Calculations on Sn substituting for Si (site 2 of 2) in WTiSi2C4 (P3m1) (25% Sn) with DFT-PBEsol yield a density of electronic states g(E) within roughly 0.4 eV on either side of the Fermi level of 0.278 states/eV per atom.

With DFT-PBEsol, we obtain for a Ba_Eu center in EuInPt₄ (F4̄3m) (1-in-4 replacement) a density of electronic states g(E) within roughly 0.4 eV on either side of the Fermi level of 1.244 states/eV per atom, a spin polarization around the Fermi energy of 69.26 %, a total magnetic moment per cell of 19.69 Bohr magnetons and a highest spin moment of any atom of 6.599 Bohr magnetons.

With vdW-DF-cx, we obtain for ordered Ta₀.₂₅Nb₀.₇₅Mo (Pmmm) a density of electronic states g(E) within roughly 0.4 eV on either side of the Fermi level of 0.708 states/eV per atom.

Calculations on a Zn_Rh× center in Cu₂RhZn₅ (C2/m) (supercell of 32 atoms) with BEEF-vdW yield a density of electronic states g(E) within roughly 0.4 eV on either side of the Fermi level of 0.284 states/eV per atom.

With WC, we obtain for AsBiRh₂ (P2₁/c) a density of electronic states g(E) within roughly 0.4 eV on either side of the Fermi level of 0.557 states/eV per atom.

Calculations on a V_Ba× center (4-fold site) in AuBa₃Ga (Fmmm) (supercell of 30 atoms) with DFT-r2SCAN yield a density of electronic states g(E) within roughly 0.4 eV on either side of the Fermi level of 0.785 states/eV per atom.

Calculations on Co2WSiGe (Cmcm) with DFT-PBEsol yield a density of electronic states g(E) within roughly 0.4 eV on either side of the Fermi level of 0.782 states/eV per atom, a maximum zone-centre phonon frequency ω_max of the modelled cell of 506.5 cm-1 and an E_mix (ref. Co₂WSi₂ and Co₂WGe₂, both I4/mmm) of 7.514 meV/atom.

Calculations on a Ta_Zr center in Cu₂SnZr (P6₃/mmc) (1-in-8 replacement) with DFT-r2SCAN yield a density of electronic states g(E) within roughly 0.4 eV on either side of the Fermi level of 0.369 states/eV per atom.

Calculations on a V_Sn× center (13-fold site) in Au₃Sn₂Yb₂ (C2/m) (supercell of 42 atoms) with SOGGA yield a density of electronic states g(E) within roughly 0.4 eV on either side of the Fermi level of 0.362 states/eV per atom.

Calculations on a Ni_Co center in Co₂Hf₃Zn₃ (P31m) (1-in-6 replacement) with DFT-HSE06 yield a density of electronic states g(E) within roughly 0.4 eV on either side of the Fermi level of 0.487 states/eV per atom.

Calculations on Ti4AlC3 (P63/mmc) with TM yield a density of electronic states g(E) within roughly 0.4 eV on either side of the Fermi level of 0.279 states/eV per atom.

Calculations on InNi₅Te (P4/mmm) with OFR2 yield a density of electronic states g(E) within roughly 0.4 eV on either side of the Fermi level of 0.629 states/eV per atom.

With DFT-PBEsol, we obtain for a V_C× center (next to 6 Ti) in ordered Hf₀.₅Ti₁.₅C (P3̄m1) (supercell of 36 atoms) a density of electronic states g(E) within roughly 0.4 eV on either side of the Fermi level of 0.864 states/eV per atom.

Calculations on a neutral Al vacancy (site 1 of 7) in Co3Ni4Al7 (Pm) (28-atom cell) with MS-B86bl yield a density of electronic states g(E) within roughly 0.4 eV on either side of the Fermi level of 0.505 states/eV per atom.

Calculations on a V_Cu× center in AuBiCuIn (P3m1) (supercell of 36 atoms) with DFT-r2SCAN yield a density of electronic states g(E) within roughly 0.4 eV on either side of the Fermi level of 0.371 states/eV per atom.

With DFT-PBEsol, we obtain for a Pd_Rh center in La₂RhZn₃ (Pmm2) (1-in-4 replacement) a density of electronic states g(E) within roughly 0.4 eV on either side of the Fermi level of 0.732 states/eV per atom.

With DFT-r2SCAN, we obtain for a Fe_Ni center in AlLa₅Ni₂ (Fmmm) (1-in-8 replacement) (remark: doubtful: a missing or small moment may come from starting with too little spin, or none) a density of electronic states g(E) within roughly 0.4 eV on either side of the Fermi level of 1.033 states/eV per atom.

With DFT-PBEsol, we obtain for a V_Ga× center (site 7 of 8) in AsGa₄N₃ (Pm) (supercell of 32 atoms) a density of electronic states g(E) within roughly 0.4 eV on either side of the Fermi level of 0.101 states/eV per atom.

With DFT (LDA), we obtain for Ti4CoSn (P4/mcc) a density of electronic states g(E) within roughly 0.4 eV on either side of the Fermi level of 1.351 states/eV per atom.

With DFT-PBEsol, we obtain for a Cd_Ge center (site 2 of 3) in Ge₄Ir (P3₁21) (1-in-24 replacement) a density of electronic states g(E) within roughly 0.4 eV on either side of the Fermi level of 0.297 states/eV per atom.

Calculations on a Hf_Nb center (3-fold site) in C₂GaNb₃ (P6₃/mmc) (1-in-24 replacement) with HSEsol yield a density of electronic states g(E) within roughly 0.4 eV on either side of the Fermi level of 0.227 states/eV per atom.

Calculations on a Pb_Al center in B2 AlIr (12.5% Pb substitution) with WC yield a density of electronic states g(E) within roughly 0.4 eV on either side of the Fermi level of 0.563 states/eV per atom.

With r2SCAN+rVV10, we obtain for WTlOBr4 (P-1) a density of electronic states g(E) within roughly 0.4 eV on either side of the Fermi level of 0.568 states/eV per atom.

With AM05, we obtain for a Cu_Pd× center (site 5 of 5) in CuPd₁₄Ta (P4/mmm) (supercell of 32 atoms) a density of electronic states g(E) within roughly 0.4 eV on either side of the Fermi level of 1.015 states/eV per atom.

With HISS, we obtain for a P_Te center in Te₄Zr₅ (I4/m) (1-in-12 replacement) a density of electronic states g(E) within roughly 0.4 eV on either side of the Fermi level of 0.536 states/eV per atom.

Calculations on Co₃IrTi₂ (Pmn2₁) with DFT (LDA) yield a density of electronic states g(E) within roughly 0.4 eV on either side of the Fermi level of 0.997 states/eV per atom.

Calculations on a V_Sc× center (site 2 of 3) in AuPd₄Sc₅ (P4/mmm) (supercell of 40 atoms) with r2SCAN+SOC yield a density of electronic states g(E) within roughly 0.4 eV on either side of the Fermi level of 0.644 states/eV per atom.

Calculations on Ba5Ga5Sn (P-6m2) with DFT-HSE06 yield a density of electronic states g(E) within roughly 0.4 eV on either side of the Fermi level of 0.318 states/eV per atom.

Calculations on PV₃ (I4̄) with DFT-PBEsol yield a density of electronic states g(E) within roughly 0.4 eV on either side of the Fermi level of 0.878 states/eV per atom.

Calculations on a V_Sb× center (site 1 of 3) in AgCa₂Pd₃Sb₄ (P4̄m2) (supercell of 30 atoms) with DFT (LDA) yield a density of electronic states g(E) within roughly 0.4 eV on either side of the Fermi level of 0.438 states/eV per atom.

Calculations on IrSi₂Ti₂ (P4/mbm) with HISS yield a density of electronic states g(E) within roughly 0.4 eV on either side of the Fermi level of 0.271 states/eV per atom.

With r2SCAN+D3(BJ), we obtain for ScTe₃ (P2₁/m) (remark: doubtful) a density of electronic states g(E) within roughly 0.4 eV on either side of the Fermi level of 0.241 states/eV per atom.